Simulation summary

r²SCAN predicts that Sn$_{2}$ScKO$_{6}$ in Amm2 has a cell volume per atom of 13.3 A^3/atom. r²SCAN predicts that ZrSiO$_{4}$ in Cmmm has a calculated bandgap energy of 1.96 eV. In the lab, ZrSiO4 (phase not stated) shows a band gap of 6.5 eV. PBE gives Al$_{4}$P$_{2}$AsSb in Pmm2 (at 3 GPa) (remark: without LO-TO splitting) a highest phonon wavenumber at q = 0 (without LO–TO splitting) of 412 cm⁻¹. SevenNet-l3i5 (machine-learned potential) gives Heusler FeNi2Si in Fm-3m (remark: without LO-TO splitting) a highest phonon wavenumber at q = 0 (without LO–TO splitting) of 235 cm⁻¹.